{"formula": "ferroelectric orthorhombic HfO2", "case": "hydrogen–aluminum defect pair (H_i–Al_Hf), charge +1, spin 1/2, about C1 symmetry, nucleus: Hf with 7 O at 2.08 to 2.28 Å, 3.46 Å from the atom with the most spin", "xc": "r2SCAN on HSE06 geometries", "remark": "a lower, rearranged state exists; the electron may be partly the host's own; the isotropic part lacks core polarization", "isotropic hyperfine coupling constant of ¹⁷⁷Hf [MHz]": -11.3, "dipolar ¹⁷⁷Hf hyperfine coupling constant T (A∥ = a_iso + 2T) [MHz]": -0.29}
{"formula": "ordered Hf0.5Zr0.5O2", "sg": "Pc, #7", "case": "yttrium–lanthanum defect pair (Y_Zr–La_Hf), polar orthorhombic phase, Hf and Zr in alternate (001) planes, charge -1, spin 1/2, about C1 symmetry, nucleus: Hf with 7 O at 2.07 to 2.20 Å, 2.13 Å from the atom with the most spin", "xc": "PBEsol on HSE06 geometries", "remark": "this charge is never the stable one; the defect's images may have set the spin's place; the isotropic part lacks core polarization", "isotropic hyperfine coupling constant of ¹⁷⁷Hf [MHz]": -13.1, "dipolar ¹⁷⁷Hf hyperfine coupling constant T (A∥ = a_iso + 2T) [MHz]": -0.34}